Computed values

- sodium calcium zirconium selenide (Na<sub>2</sub>CaZrSe<sub>4</sub>) (space group P2/m, No. 10): r²SCAN+rVV10 average Na Bader charge 0.86 e, average Ca Bader charge 1.47 e, average Zr Bader charge 2.09 e, average Se Bader charge -1.32 e
- Mg3WN4 (space group Pmn21): r²SCAN electric field gradient (EFG) V<sub>zz</sub> at tungsten nuclei 9.51 ×10²¹ V/m², EFG asymmetry parameter η at the W site 0.20
- Hf3Mn2Co (space group Pmmm): r²SCAN bulk modulus B 131 GPa
- Co-Ru compound CoRu<sub>3</sub> (space group P-6m2, No. 187): r²SCAN elastic shear modulus 161 GPa, elastic modulus 408 GPa, Poisson's ratio σ 0.27, ρ 11.6 g/cm3, modulus of hydrostatic compression 291 GPa, universal anisotropy index A^U 0.10
- titanium zinc carbide (Ti<sub>3</sub>ZnC) (space group Pm-3m, No. 221): r²SCAN ε<sub>2</sub>^inter(3 eV) 13, ε<sub>2</sub>^inter(5 eV) 9.8
- AgCr5S8 (space group P21/m): r²SCAN magnetization M 0.00 Bohr magnetons per atom
- SrNiTi(PO<sub>4</sub>)<sub>3</sub> (space group R3, No. 146): r²SCAN+U 3d orbital population per Ni atom (occupied states) 8.1, normalized first moment of the occupied Ni 3d projected density of states about the VBM -2.72 eV, 3d orbital population per Ti atom (occupied states) 1.9, normalized first moment of the occupied Ti 3d projected density of states about the VBM -4.32 eV, 3p orbital population per P atom (occupied states) 1.0, normalized first moment of the occupied P 3p projected density of states about the VBM -5.29 eV
- Ni<sub>5</sub>GeSb (space group P4/mmm, No. 123): r²SCAN magnitude of the Sb quadrupole coupling constant 90.8 MHz, position of the highest-frequency peak in the antimony NQR spectrum 27.2 MHz
- Mn2Co5SiB2 (space group P4/mbm): r²SCAN bulk modulus B 235 GPa
- lanthanum magnesium titanium oxide (La<sub>4</sub>MgTi<sub>3</sub>O<sub>12</sub>) (space group P-1, No. 2): r²SCAN+U μ<sub>0M</sub> 0.094 T
- strontium gold gallium germanide (SrAuGa<sub>2</sub>Ge) (space group Imm2, No. 44): r²SCAN elastic shear modulus 20.0 GPa, elastic modulus 54.6 GPa, Poisson's ratio σ 0.37, ρ 7.70 g/cm3, modulus of hydrostatic compression 67.5 GPa, universal anisotropy index A^U 0.99
- potassium iridium fluoride (K<sub>3</sub>IrF<sub>8</sub>) (space group I4/mmm, No. 139): r²SCAN electron DOS effective mass 34 mₑ, effective DOS N<sub>c</sub> (T = 300 K) 4.9e+21 per cm³, energy separation to the next conduction band 0.00 eV, hole effective mass 35 mₑ, m*<sub>DOS</sub>,h 30 mₑ, effective density of states at the valence band edge at room temperature 4.1e+21 per cm³
- Cu-Zn-Al compound Cu<sub>2</sub>ZnAl (space group P4/mmm, No. 123): r²SCAN density of states at the Fermi level 0.18 per eV per atom
- Cu-Zn-Ga compound Cu<sub>12</sub>Zn<sub>3</sub>Ga (space group P4/mmm, No. 123): r²SCAN Cu 3d partial density of states at the Fermi level per eV per Cu atom 0.087, Zn 3d partial density of states at the Fermi level per eV per Zn atom 0.006, Ga 4s partial density of states at the Fermi level per eV per Ga atom 0.078, Ga 4p partial density of states at the Fermi level per eV per Ga atom 0.46
- C<sub>8</sub>H<sub>10</sub>Cu<sub>2</sub>I<sub>3</sub>NO<sub>2</sub> (space group P-1, No. 2): r²SCAN+rVV10 electron DOS effective mass 6.1 mₑ, effective DOS N<sub>c</sub> (T = 300 K) 3.7e+20 per cm³, energy separation to the next conduction band 0.05 eV, hole effective mass 3.5 mₑ, m*<sub>DOS</sub>,h 6.3 mₑ, effective density of states at the valence band edge at room temperature 3.9e+20 per cm³
- Zn3Sb2 (space group P-421m): r²SCAN percentage of solar radiation absorbed by an opaque slab 52 %, VLT (10 nm film) 17 %, hyperbolic window width 0.00 eV, average interband dielectric loss factor ε″ over the 800–2500 nm band 7.6